MgNb2O5 (space group Cmcm), lattice parameters set to MgTi2O5 values | SevenNet-l3i5 (machine-learned potential) (remark: without LO-TO splitting) | top zone-centre optical mode 880 1/cm
Mn2Rh2BiSb (space group P-4m2) | mBEEF | magnetic moment 1.29 μB/atom
HgCd3SeTe3 (space group P3m1) | PET-OMAD-S+D3(BJ) (machine-learned potential) | ΔEf -0.25 eV atom⁻¹
VIr (space group Pm-3m) | TM | magnetic moment 0.85 μB/atom